ErPtZn (space group Pnma), (100) surface, ending in Er over Zn; r²SCAN; WF 3.04 eV
monoclinic HfO2 (space group P21/c), Y on Hf's site next to Y on Hf's site; HSE; magnetic moment (q = 0) 0 μ_B; magnetic moment (q = -1) 1 μ_B; magnetic moment (q = -2) 0 μ_B
HfSiO4 (space group I4_1/amd, no. 141), Co hopping between interstitial positions, zircon-type, singly positive, unpaired electrons: 2; r²SCAN (remark: By the program's test, r2SCAN's top is a crossing of two electronic states, and not a smooth saddle); migration barrier along [0 0 1] 0.64 eV; Em (3D, upper bound) 2.34 eV
ScInS3 (space group Cmc2_1, no. 36), vanadium atom occupying a Sc lattice site, at the allowed chemical potentials that minimize its formation energy; r2SCAN+rVV10 with HSE06 band edges; ΔHf (EF = E_VBM + Eg/2) 0.45 eV
AlxIr1−xF3 (x = 0.75) (space group R-3c, no. 167), substitutionally disordered alloy; r²SCAN; heat of mixing 27.1 meV/atom; enthalpic interaction parameter 0.578 eV per shared site; ρ 4.75 g/cm^3; (V − V_Vegard)/V_Vegard -1.1 %
Li2Ti6O13 (space group C2/m, no. 12), point defect Cl_O, on the 4i (0.16, 0, 0.9) site; HSE (remark: further charges may be stable); E(+/0) - E_VBM 3.88 eV; E_CBM - E(+/0) 0.75 eV
Zn2MnTa2O8 (space group C2/c), (010) surface, ending in 4 O over 2 O; r2SCAN+U; out-of-plane displacement of outer oxygen atoms (positive away from the slab centre) 0.05 Å
CaGe3Se4 (space group Pm, no. 6); r2SCAN+rVV10; distance to the convex hull 65 meV/atom; atomisation energy per atom 3.85 eV per atom; ρ 4.94 g/cm^3
Y10RhAl3 (space group P6_3/mmc, no. 194), (10-10) slab, outermost layer 2 Y, subsurface Y and, on the other side, outermost layer Y, subsurface 2 Al; r²SCAN; averaged surface energy E_surf 1.14 J m⁻²; azimuthally averaged mean surface stress (tensile > 0) 1.3 N/m
α-NaFeO2-type SrHfN2 (space group R-3m), Hf vacancy; r2SCAN with HSE06 band edges (remark: further charges may be stable); E(4+/2+) - E_VBM 0.36 eV; E_CBM - E(4+/2+) 0.83 eV; E(2+/4−) - E_VBM 0.86 eV; E_CBM - E(2+/4−) 0.33 eV
ScNiAl2 (space group Cmcm, no. 63), (0 0 1) slab, outermost layer Al, subsurface ScNi; r²SCAN; WF 4.06 eV
Ba3ZnSb2O9 (space group P63/mmc), Zn migration by the interstitial mechanism, charge: 2, path: the easiest that leads in all three directions; r2SCAN on a learned potential's paths; Em (3D) 0.75 eV
ZnVSF5 (space group P-1, no. 2), (0 0 1) slab, outermost layer S, subsurface S; r²SCAN; WF 5.52 eV
Sc5S6 (space group C2/m, no. 12), dilute point defect La_Sc; r²SCAN (remark: with a chemical potential of -2.12 eV for the replaced atom); dissolution energy from the elemental solute -1.79 eV
BiPS4 (space group Ibca), Zr on Bi's site, site 8e at 0 0.25 0.11, in the growth that favours it most; r2SCAN+rVV10 with HSE06 band edges (remark: further charges may be stable); ΔHf (EF = E_VBM + Eg/2) 0.23 eV
Cs3NiF7 (space group P4/mbm, no. 127), (1 1 0) slab, outermost layer a half-occupied layer of Cs2F2, subsurface Cs, from the bulk band edges; HSE; ionization potential 6.97 eV
CaPt3P (space group P4/nmm), (201) surface, ending in P over Pt; r²SCAN; WF 4.53 eV
Ti2Rh2SbAs (space group Pm), As vacancy, site 1b at 0.62 0.5 0.37; HSE (remark: further charges may be stable); E(+/0) - E_VBM 0.56 eV; E_CBM - E(+/0) 0.94 eV; E(0/−) - E_VBM 0.63 eV; E_CBM - E(0/−) 0.87 eV; E(−/2−) - E_VBM 0.89 eV; E_CBM - E(−/2−) 0.61 eV
ordered ZnSn0.5Ge0.5P2 (space group I-4, no. 82), (1 0 1) slab, outermost layer P, subsurface Zn, P and Ge, from the bulk band edges; r²SCAN; E_vac − E_CBM 3.97 eV
YAlO3 (space group Pnma, no. 62), point defect F_O, 8d site (0.21, 0.54, 0.71), growth conditions most favorable to the defect; r2SCAN with HSE06 band edges; E_f(q = +1, EF = E_VBM) -3.60 eV; E_f(q = 0, EF = E_VBM) 2.90 eV; E_f(q = -1, EF = E_VBM) 10.06 eV
cristobalite-type BAsO4, point defect Si_As; HSE (remark: further charges may be stable); E(0/−) - E_VBM 1.49 eV; E_CBM - E(0/−) 5.37 eV
Al2BiAs (space group I-42d, no. 122), (0 0 1) slab, outermost layer a half-occupied layer of Al, subsurface BiAs, from the bulk band edges; r2SCAN+rVV10; ionization potential 5.23 eV
NiBi3 (space group Pnma, no. 62), point defect v_Ni^×, Ni-rich; r2SCAN+rVV10; ΔEf 0.31 eV
Sr2BN2F (space group Pnma, no. 62), point defect N_F, at the allowed chemical potentials that minimize its formation energy; r2SCAN with HSE06 band edges (remark: further charges may be stable); ΔHf (EF = E_VBM + Eg/2) 2.68 eV